orthorhombic BiGe2Te4 (space group Cmcm)
functional: r²SCAN, intrinsic part, bands filled at 300 K
SHC for spin along the spin-current direction (r2SCAN): 77 ħ/e S/cm
r2SCAN SHC: 123 ħ/e S/cm

Ta4C3 (space group R3m)
functional: r²SCAN, intrinsic part, bands filled at 300 K
SHC for spin along the spin-current direction (r2SCAN): 240 ħ/e S/cm
r2SCAN SHC: -330 ħ/e S/cm

hexagonal BSn3Zr5 (space group P63/mcm)
functional: r²SCAN, intrinsic part, bands filled at 300 K
SHC for spin along the spin-current direction (r2SCAN): 155 ħ/e S/cm
r2SCAN SHC: -111 ħ/e S/cm

tetragonal O7OsSr3 (space group P4/mbm)
functional: r²SCAN, intrinsic part, bands filled at 300 K
SHC for spin along the spin-current direction (r2SCAN): 0 ħ/e S/cm
r2SCAN SHC: 5 ħ/e S/cm

tetragonal LaRu2Si2 (space group I4/mmm)
functional: r²SCAN, intrinsic part, bands filled at 300 K
SHC for spin along the spin-current direction (r2SCAN): 109 ħ/e S/cm
r2SCAN SHC: 50 ħ/e S/cm

orthorhombic GaPtSc (space group Pnma)
functional: r²SCAN, intrinsic part, bands filled at 300 K
SHC for spin along the spin-current direction (r2SCAN): 116 ħ/e S/cm
r2SCAN SHC: 394 ħ/e S/cm

tetragonal Pd8Te (space group I4/mmm)
functional: r²SCAN, intrinsic part, bands filled at 300 K
SHC for spin along the spin-current direction (r2SCAN): 138 ħ/e S/cm
r2SCAN SHC: 819 ħ/e S/cm

Zr2PbC (space group P63/mmc)
functional: r²SCAN, intrinsic part, bands filled at 300 K
SHC for spin along the spin-current direction (r2SCAN): 150 ħ/e S/cm
r2SCAN SHC: -219 ħ/e S/cm